Simulation summary

Q: What does r2SCAN give for B2 Nb1 Ru5 Y2 (P4/mbm, no. 127)?
A: The bare intraband plasma frequency ħω_p is 3.73 eV, the minimum unscreened ħω_p over polarizations is 3.03 eV, the lowest bulk plasmon energy is 13.26 eV, the absorptance averaged over the solar spectrum in the opaque limit is 45 %, the VLT (10 nm film) is 19 % and the spectral extent of optical hyperbolicity is 0.00 eV.

Task: estimate the r2SCAN+U result for Ba1 Er1 Mn2 O5 (P4/nmm, no. 129) (remark: 4f levels left out).
Answer: calculated band gap Eg 0.00 eV

Q: What does r2SCAN give for Ga1 Mg1 Y1 Zn1 (F-43m, no. 216)?
A: The Y 4d partial density of states at the Fermi level per eV per Y atom is 0.40, the Zn 3d partial density of states at the Fermi level per eV per Zn atom is 0.004, the Ga 4s partial density of states at the Fermi level per eV per Ga atom is 0.051 and the Ga 4p partial density of states at the Fermi level per eV per Ga atom is 0.16.

Task: estimate the r2SCAN result for the Mössbauer hyperfine parameters of 193Ir in Ir1 Ni2 Pt3 (Cmmm, no. 65).
Answer: Ir isomer shift relative to Ir metal -0.40 mm/s